Simulation summary

## C in GaN
VASP (PBE+U) results
energy of the defect level above the VB edge: 0.8810 eV
h⁺ capture barrier: 0.205 eV
T<sub>peak</sub> (DLTS): 402 K